Simulation summary

single C adatom on bare CoSi2(111), ending in a Si-Co-Si trilayer / r²SCAN+rVV10 / nearest-neighbor Co distance at the saddle point of the minimum-barrier hop 1.84 Å / height above the topmost atom of the clean surface at the saddle point of the lowest-barrier hop 0.30 Å / Bader partial charge at the lowest-barrier hop's transition state -1.82 e / unsigned Hirshfeld spin moment of the adatom in the transition state for the easiest hop 0.00 μB